TaI$_3$Br (C2/m) | SCAN (remark: doubtful: it includes the strain energy of another functional's geometry) | ΔH$_f$: -0.75 eV atom⁻¹
CaAu4P2 (R-3m) | HSE06 (remark: doubtful: it includes the strain energy of another functional's geometry) | ΔH$_f$: -0.24 eV atom⁻¹